r²SCAN+rVV10 gives a substrate-free HfO2 film 6 cation layers thick, cut parallel to the (100) plane of the antipolar Pbca crystal (reference cell for hkl: 10.0 × 5.2 × 5.0 Å, adsorbate loading per face: 1 NH3 per 26 Å²) (remark: not checked against measurements; the bare film is only metastable) an energy of adsorption on the initially bare film, per NH3 (negative when energetically favoured) of -1.769 eV.
PBEsol + Landauer transport predicts that the Mo-decorated Σ9 (114)[1-10] symmetric tilt grain boundary in bcc W (substituted for W, areal solute concentration 2.35 atoms/nm²) (remark: the same calculation in r2SCAN missed its lab check on pure metals' clean boundaries; may not be converged) has a solute contribution to the specific grain boundary resistance of 0.010 fΩ m², a RA product of 1.24 fΩ m², a mean electron reflection probability of 54.1 % and a Landauer G/A of 0.4374 ×10¹⁵ S/m².
r²SCAN+rVV10 predicts that the reaction Ga-O + H2O → Ga-OH + H-O of one molecule with one Ga-O bond in InGaZnO4 glass (one representative 1.84 Å bond, the attacked gallium having 4 O neighbours and the leaving O having 2 Ga and 1 Zn neighbours at 115° and 122° from the bond, pre-reaction complex) (remark: a learned potential made the glass; other bonds change too) has a q_Bader(attacked Ga) of 1.88 e, an atoms-in-molecules (AIM) net charge of the leaving oxygen of -1.29 e, a Bader charge of the oxygen from the molecule of -1.36 e and a net atomic charge of the transferred H from Bader analysis of 0.65 e.
r²SCAN-D4/SMD//B3LYP-D4 gives aqueous-phase Si–Br bond breaking induced by the OH⁻ ion in Si(SiH3)3–Br (model cluster for halogen-etched silicon) (6 additional explicit water molecules, 1 M etchant, direct pathway without adduct formation) (remark: this method missed its lab check; the change with temperature is unreliable; rough, as its top isn't a saddle) a common logarithm of the transition-state theory (TST) rate per bond per second in 1 molar etchant at 80 °C of 6.8.
DD-RSH-CAM gives Rh substituting for Al in CuAu-ordered GaAlAs2 (alloy with an ordered atomic arrangement) a luminescence band width at 300 K for capture of an electron by the defect with charge 0 of 0.23 eV.
LC-ωPBE-D3(BJ)/SMD//B3LYP-D4 gives Ti–N bond cleavage in Ti(OH)3-NH2 (a cluster model of an oxidized titanium nitride surface) by HF in aqueous solution (extra explicit waters: 3, etchant: 1 M, path: new group binds to the metal first) (remark: this method missed its lab check; the change with temperature is unreliable; the metal has fewer neighbors than in many solids, so may react far more easily than its film; the metal may hold too few waters; ωB97M-V's barriers on metals are below measured ones) a common logarithm of the transition-state theory (TST) rate per bond per second in 1 molar etchant at 80 °C of 7.9.
r²SCAN+rVV10 predicts that Fe_3 cluster on the clean MgO(100) surface (before reaction with the surface) (remark: this method missed its lab check; its magnetic state differs between methods; the flat form isn't level) has a heaped or upright minus flat-lying energy difference of 0.19 eV.
harmonic transition-state theory on optB88-vdW//rev-vdW-DF2 gives the reaction SiH3N(CH3)2* → SiH2N(CH3)2* + H* on Si-terminated NiSi2(111) precovered with 1.7 PF3 per nm² (lateral cell area: 1.15 nm²) (remark: the same calculation in rev-vdW-DF2 missed its lab check on clean surfaces' barriers; an adsorbed state may be short-lived; the barrier may be too high, as the path starts above the reactants' lowest state; the saddle has no imaginary mode on a rigid slab; may be too fast, as any rise to the separated fragments isn't counted) a log10(k_1/s⁻¹), forward step, T = 200 °C of 5.6, a log10(k_1/s⁻¹), forward step, T = 300 °C of 6.7 and a log10(k_1/s⁻¹), forward step, T = 400 °C of 7.5.